D1a WNi4 by MS-PBEl → density of states within about 0.2 eV of the Fermi energy 0.919 states/eV per atom
BaSr2Y (P4/mmm) by HSE06 hybrid DFT → density of states within about 0.2 eV of the Fermi energy 0.990 states/eV per atom, avg. Fermi velocity v_F 1.918 10⁵ m/s
Ta4NiCo (I422) by DFT (PBEsol) → density of states within about 0.2 eV of the Fermi energy 0.936 states/eV per atom
Au2CuSn (R3m) by DFT (PBEsol) → density of states within about 0.2 eV of the Fermi energy 0.345 states/eV per atom, avg. Fermi velocity v_F 9.792 10⁵ m/s, G_H 11.14 GPa, polycrystalline Young's modulus (Hill) 32.33 GPa, elastic stiffness constant C11 141.2 GPa, elastic stiffness constant C12 108.5 GPa